{"formula": "Σ5 (210)[001] symmetric tilt grain boundary in CsCl-type RhAl", "xc": "r2SCAN meta-GGA", "distance from the centre of the largest interstitial void to the nearest atomic nucleus [Å]": 2.11}